Crystal & Case & Theory & Remark & Result \\
\hline
Mg_Ga + H near the interface of amorphous HfO$_2$ on amorphous InGaZnO$_4$ & 3.1 Å deep in a-InGaZnO$_4$, measured from interface 1 & HSE & one site in one model; a metastable level; the glass itself may hold the carrier; this method missed its lab check & (+1/0) charge transition level above the a-InGaZnO$_4$ VBM 0.17 eV \\
gallium on the silicon site near the interface of a-SiO$_2$ on a-InGaZnO$_4$ & 4-coordinated site (all O) in amorphous SiO$_2$, 5.7 Å away from interface 2 & HISS & one site in one model; involves a charge at which the stack's own anions bond to each other; the same calculation in HSE06 missed its lab check & (+1/-1) charge transition level above the a-InGaZnO$_4$ VBM 1.63 eV \\
interstitial Cl near the interface of amorphous Al2O3 on amorphous InGaZnO4 & 0.9 Å into the amorphous InGaZnO4 from interface 1, bonded to 1 Ga + 1 Zn at charge +1, bonded to 1 Ga + 1 Zn at charge -1 & HISS & one site in one model; a metastable level in HSE06; includes a wider rearrangement of the stack; involves a charge at which the stack's own anions bond to each other; the defect moves or rebonds away from this site; the same calculation in HSE06 missed its lab check & (+1/0) charge transition level above the a-InGaZnO$_4$ VBM 2.13 eV \\